{"compound": "rocksalt AlN co-doped with 2.08% Hf on the cation sublattice and 2.08% C on the anion sublattice", "system": "cell and ions relaxed to zero stress, single Al47HfCN47 SQS cell", "method": "LDA", "remark": "the same calculation in HSE06 missed its lab check", "calculated band gap (counting any defect levels) [eV]": 3.40}
{"compound": "O-site vacancy in 2:1 In:Ga amorphous oxide (cation atomic ratio)", "system": "averaged over 3 O sites, each coordinated by 3 In", "method": "HSE06", "remark": "a learned potential made the glass; not checked against measurements", "lowest single-hop barrier (charge +2, the vacancy moves) [eV]": 0.93}